First-principles data

Within r2SCAN+rVV10, an isolated slab with 8 metal-atom layers built from bulk P21/c HfO₂ in the (-101) orientation (clean surface) (remark: this method missed its lab check) is found to have a Δd_1,2/d_bulk (cation layers counted from the surface, average of both surfaces) of -9.2 %, a Δd_2,3/d_bulk (cation layers counted from the surface, average of both surfaces) of -0.8 %, a Δd_3,4/d_bulk (cation layers counted from the surface, average of both surfaces) of 0.8 % and a Δd_4,5/d_bulk (cation layers counted from the surface, average of both surfaces) of -1.3 %.

Within RPBE//rev-vdW-DF2, the reaction Ni(iPr-dad)2* → Ni(CH3CH(CH3)NCHCNCH(CH3)CH3)(iPr-dad)* + H* on Si-terminated NiSi2(111) (iPr-dad: 1,4-diisopropyl-1,4-diazabutadiene) (remark: the reactant is unbound in this method, so this means little) is found to have a forward barrier Ea,fwd, referenced to the adsorbed reactant of 1.23 eV.

An In atom (bonded to 5 O and 1 H; to 5 O without the defect; 2.08 Å from the defect) at an O vacancy holding one H (charge +1; as H on metal; the missing O was bonded to 4 In; nearest metals In at 2.1 Å, In at 2.2 Å, In at 2.2 Å, In at 2.4 Å and Zn at 3.5 Å) in amorphous In-Zn-O with In:Zn = 1:1 was studied in HSE06 on r2SCAN geometries (remark: such values missed their lab check, which had only other elements; a learned potential made the glass), where its C_Q(¹¹⁵In) equals -291 MHz.

the gas-phase dissociative ionization e⁻ + Mo(NtBu)2Br → Mo(NtBu)2 + Br⁺ + 2 e⁻ was studied in PBE0-D3(BJ)//ωB97X-D3(BJ) (remark: not checked against measurements; a ground state's spin is unsure), where its thermochemical onset at 0 K equals 15.92 eV.

Within PBEsol ΔSCF on r2SCAN geometries, Be at the In position in bixbyite In₂O₃ (Ia-3, No. 206) (charge -1, on the In site with 6 O at 2.13 to 2.23 Å, atom: O with 1 Be at 1.62 Å and 3 In at 2.22 to 2.31 Å, 1.6 Å from the defect) (remark: such values missed their lab check) is found to have an EB(O 1s) − EB(O 1s, perfect crystal) of -0.27 eV.

SiMe3(NEt2) adsorbed on TiN(111), with a full layer of O in the places of the next N, and H on one O in three (intact molecule, surface coverage 1.08 nm^-2) was studied in r2SCAN+rVV10 (remark: an idealized termination), where its deformation energy of the surface equals 0.19 eV, its deformation energy of the adsorbate equals 0.21 eV, its interaction term of the adsorption energy, with adsorbate and surface in their deformed geometries equals -1.59 eV and its nonlocal vdW term of the adsorption energy equals -0.67 eV.

the aqueous equilibrium [WO2(C3H3O4)(OH)(H2O)] ⇌ [WO2(C3H2O4)(OH)(H2O)]⁻ + H⁺ (ligand, in any protonation state: malonate) was studied in ωB97M-V/SMD//B3LYP-D4 with 12 explicit outer waters plus a DLPNO-CCSD(T) correction found without them (remark: the same calculation in ωB97M-V/SMD missed its lab check; the method's mean absolute error on like measurements is 1.9 log units), where its acid dissociation constant (pKa) at 25 °C equals -0.2.

Within r2SCAN+rVV10, the reaction Co(CO)* + CO(g) → Co(CO)2* at the added Co atom (originally bonded to 3 Co) on adatom-bearing Co(0001) (1.31 nm² slab cell) (remark: not checked against measurements; a state may be metastable) is found to have a reaction energy of the ligand uptake step of -2.54 eV.